Computed values

| crystal | case | functional | remark | log10 of the forward rate constant in s⁻¹ (200 °C, per site at unit coverages) | log10 of the forward rate constant in s⁻¹ (300 °C, per site at unit coverages) | log10 of the forward rate constant in s⁻¹ (400 °C, per site at unit coverages) |
|---|---|---|---|---|---|---|
| the reaction Ru(tmm)(CO)3* + O* → Ru(tmm)(CO)2* + CO2* on Ru(0001) precovered with 5.0 O per nm² | 1.59 nm² cell, tmm: trimethylenemethane | harmonic transition-state theory on optB88-vdW//rev-vdW-DF2 | the same calculation in rev-vdW-DF2 missed its lab check on clean surfaces' barriers; may be too fast, as any rise to the separated fragments isn't counted | -1.5 | 1.0 | 2.7 |